[scalar-relativistic Hartree-Fock] isolated neutral Cr–Re diatomic system, most stable electronic state found, E = 0 for the dissociated atoms (remark: not checked against measurements; lacks spin-orbit coupling, which matters here): potential energy of interaction with the atoms 1 Å apart = 132.2 eV, potential energy of interaction with the atoms 1.1 Å apart = 80.63 eV, potential energy of interaction with the atoms 1.2 Å apart = 50.45 eV, potential energy of interaction with the atoms 1.3 Å apart = 32.52 eV, potential energy of interaction with the atoms 1.4 Å apart = 21.54 eV, potential energy of interaction with the atoms 1.5 Å apart = 14.97 eV
[B3LYP-D4/C-PCM] first transition state in the aqueous cleavage of the Si-N bond of Si(OSiH3)3-NHSiH3 (a cluster model of silicon oxynitride) by H3PO4, 3 further explicit waters, etchant at 1 mol/L, associative path; at this point: Si-O forms: Si-N bond distance (bond to the leaving group) = 1.826 Å, magnitude of the unstable-mode frequency = 100 cm-1, r(Si–O, forming) = 2.230 Å, entering group–reaction centre–leaving group angle = 83 degrees
[hybrid DFT (HSE06)] cubic indium oxide, Mn_i (remark: this charge state isn't settled): nearest-neighbour Mn–O distance, charge state +4 = 1.88 Å, nearest-neighbour Mn–O distance, charge state +3 = 1.91 Å, nearest-neighbour Mn–O distance, charge state +2 = 2.12 Å
[transition-state theory on optB88-vdW//r2SCAN+rVV10] amorphous MoO3 with 4.1 OH per nm² (a model of molybdenum's native oxide), reaction O-H* + Hf(NMe2)4 → O-Hf(NMe2)3* + HNMe2 (Hf(NMe2)4 = tetrakis(dimethylamido)hafnium), 1.46 nm² cell, gas at 10 Pa (remark: not checked against measurements; a structure isn't fully relaxed; an upper limit; its electronic state is in doubt; one patch of a glass that a learned potential made; the path was followed in a higher electronic state): E_a,des of the gaseous product at 250 °C (Arrhenius) = 1.28 eV, log10(k_des/s⁻¹) of the gaseous product at 250 °C = 6.4
[ωB97M-V/SMD//B3LYP-D4] breaking of the Si-Si bond by HF in aqueous solution (SiGe modeled as the cluster SiH2(OH)-Si(GeH3)3), 3 additional explicit H₂O, etchant at 1 mol L⁻¹, associative reaction path (remark: this method missed its lab check): electronic energy ΔE of the prereaction complex referenced to the free reactants = -37.0 kJ/mol, electronic energy of the first transition structure (Si–F formation accompanied by 2 H transfers) measured from the reactants at infinite separation = -10.4 kJ/mol, E_el(INT1, adduct) − E_el(separated reactants) = -17.1 kJ/mol, electronic energy of transition state 2, where the silicon–silicon bond breaks, relative to infinitely separated reactants = -2.0 kJ/mol, electronic energy change from the isolated reactants to the second intermediate (bond cleaved, center bearing a new group) = -10.6 kJ/mol, ΔE(TS3) vs. separated reactants (2 H transfers) = 3.3 kJ/mol
[DFT (LDA)] Cd-doped wurtzite ZnO with Cd on 41.7% of cation sites, zero stress, single Zn28Cd20O48 SQS, homogeneous polarization switching via the nonpolar h-BN-like phase (remark: not checked against measurements): energy barrier for polarization reversal = 88.7 meV per formula unit, total energy change on polarization reversal with the dopant configuration frozen = -1.1 meV per formula unit
[RPBE on rescaled rev-vdW-DF2 geometries] Si-terminated C54-TiSi2(111) slab with one C-for-Si substitution in its top atomic layer, c > b > a cell setting, C does not stay on the site when relaxed (remark: the same calculation in rev-vdW-DF2 missed its lab check on pure metals; the clean surface is partly reconstructed): substitution energy E_subst with CH4 gas minus 2 H2 as the C source and solid Si as the Si sink = 2.55 eV, impurity segregation energy, E(this site) − E(same site type 4.4 Å deep) = -1.65 eV
[rev-vdW-DF2] SiBr4 adsorbed on Si-terminated Mo3Si(110): shortest Br–Mo bond length between adsorbate and surface = 2.90 Å, longest Br–Si bond in the adsorbed species = 2.27 Å
[transition-state theory with Eckart tunneling on r2SCAN-D4//ωB97X-D3(BJ)] gas-phase reaction HfI4 + cyclo[OSiH2OSiH2OSiH2OSiH2] → Hf(OSiH2OSiH2OSiH2OSiH2I)I3, second reactant: a molecular model of a siloxane ring of four Si; surface modeled: silica (remark: not checked against measurements; another of the model's groups binds in the highest saddle, which may lie too low): decadic logarithm of the reaction rate constant in cm³ per molecule per second at 100 °C in the high-pressure limit = -24.9, decadic logarithm of the reaction rate constant in cm³ per molecule per second at 200 °C in the high-pressure limit = -23.1, decadic logarithm of the reaction rate constant in cm³ per molecule per second at 300 °C in the high-pressure limit = -21.8, decadic logarithm of the reaction rate constant in cm³ per molecule per second at 400 °C in the high-pressure limit = -20.8
[PBE0-D3(BJ)/SMD//B3LYP-D4] oxidation of Si(SiH3)(SnH3)(OH)-H (a cluster analogue of SiGeSn) at its Si-H bond by ethaneperoxoic acid in aqueous media, concerted oxidation pathway, an alternative to the lowest one located, 3 additional explicit waters, etchant concentration 1 mol/L (remark: this method missed its lab check): activation free energy at 25 °C (largest rise from the reactants or any earlier minimum) = 96.5 kJ/mol
[LAK + Boltzmann transport with a constant mean free path] pyrite-type palladium diantimonide, r²SCAN geometry (remark: the same calculation in r2SCAN missed its lab check): n_H(295 K) from the magnitude of the mean Hall coefficient = 0.744 ×10²² cm⁻³, Hall mobility at 295 K normalized to a 1 nm mean free path = 2.65 cm2/V·s
[LAK on r2SCAN geometries] In-Ga-Zn oxide (amorphous, 1:1:4 metal atomic ratio), Zn atom (bonded to 4 O; 3.89 Å from the defect) (the higher in coupling of 2 such) at an O vacancy holding one H (charge -1; as H on metal; the missing O was bonded to 1 In and 3 Zn; nearest metals Ga at 1.5 Å, In at 1.8 Å, Zn at 2.5 Å, Zn at 2.6 Å and Zn at 3.3 Å) (remark: such values missed their lab check; a learned potential made the glass; metals trap two of the electrons, and in HSE06 such forms are almost never as stable as charge +1): C_Q(⁶⁷Zn) = -21.8 MHz
[CCSD(T)//ωB97X-D3(BJ)] gas-phase dissociative electron attachment e⁻ + MeSO3H → CH3SO3⁻ + H, parent molecule: methanesulfonic acid (remark: not checked against measurements): minimum energy thermochemically required for the reaction at 0 K = 0.17 eV
[optB88-vdW//rev-vdW-DF2] CHCHC(CCH)CHC* → CHCC(CH)CHC* + CH* on Ru(10-15) (remark: not checked against measurements): reaction energy relative to isolated adsorbed species, without coadsorbate interactions = 0.09 eV
[DFT (r2SCAN)] niobium nitride in P-6m2, hexagonal, Si diffusion via vacancies, occupying the Nb lattice site, associated with a missing Nb atom (remark: this method missed its lab check): activation energy of diffusion at a fixed vacancy concentration = 1.95 eV
[PBE0-D3(BJ)//ωB97X-D3(BJ)] the gas-phase ion-pair formation e⁻ + MoCl4(OEt) → MoCl3(OEt)⁺ + Cl⁻ + e⁻ (remark: not checked against measurements): minimum energy thermochemically required for the reaction at 0 K = 6.80 eV